| Compound | Space group | Case | Method | Remark | Result |
|---|---|---|---|---|---|
| C12H8FeN10 | C2/m | electrons | HSE06 with spin–orbit coupling | The electrons are so heavy that they may hop rather than move in bands, which the calculation assumes | highest power factor over relaxation time (300 K) 6.7 ×10¹⁰ W/(m K² s); highest power factor over relaxation time (600 K) 6.9 ×10¹⁰ W/(m K² s); highest power factor over relaxation time (900 K) 6.4 ×10¹⁰ W/(m K² s) |
| Bi2(SO4)3 | C2/c | electrons | r2SCAN with spin–orbit coupling | The electrons are so heavy that they may hop rather than move in bands, which the calculation assumes | highest power factor over relaxation time (300 K) 5.6 ×10¹⁰ W/(m K² s); highest power factor over relaxation time (600 K) 8.7 ×10¹⁰ W/(m K² s); highest power factor over relaxation time (900 K) 9.9 ×10¹⁰ W/(m K² s) |
| chalcopyrite AgGaSe2 | I-42d | holes | HSE06 with spin–orbit coupling | - | highest power factor over relaxation time (300 K) 8.9 ×10¹⁰ W/(m K² s); highest power factor over relaxation time (600 K) 27 ×10¹⁰ W/(m K² s); highest power factor over relaxation time (900 K) 44 ×10¹⁰ W/(m K² s) |
| BiV3O9 | C222_1 | holes | r2SCAN with spin–orbit coupling | - | highest power factor over relaxation time (300 K) 14 ×10¹⁰ W/(m K² s); highest power factor over relaxation time (600 K) 18 ×10¹⁰ W/(m K² s); highest power factor over relaxation time (900 K) 17 ×10¹⁰ W/(m K² s) |
| SrCd2As2 | P-3m1 | holes | HSE06 with spin–orbit coupling | - | highest power factor over relaxation time (with a coefficient of at least 100 microvolt per K, 300 K) 4.5 ×10¹⁰ W/(m K² s); highest power factor over relaxation time (with a coefficient of at least 100 microvolt per K, 600 K) 16 ×10¹⁰ W/(m K² s); highest power factor over relaxation time (with a coefficient of at least 100 microvolt per K, 900 K) 36 ×10¹⁰ W/(m K² s) |
| InSiP3 | Pnma | electrons | HSE06 with spin–orbit coupling | - | highest power factor over relaxation time (300 K) 12 ×10¹⁰ W/(m K² s); highest power factor over relaxation time (600 K) 34 ×10¹⁰ W/(m K² s); highest power factor over relaxation time (900 K) 55 ×10¹⁰ W/(m K² s) |
| BaSnS2 | P2_1/c | electrons | r2SCAN with spin–orbit coupling | - | highest power factor over relaxation time (with a coefficient of at least 100 microvolt per K, 300 K) 10 ×10¹⁰ W/(m K² s) |
| stannite Cu2ZnSiS4 | - | electrons | HSE06 with spin–orbit coupling | - | highest power factor over relaxation time (with a coefficient of at least 100 microvolt per K, 300 K) 2.0 ×10¹⁰ W/(m K² s); highest power factor over relaxation time (with a coefficient of at least 100 microvolt per K, 600 K) 6.8 ×10¹⁰ W/(m K² s) |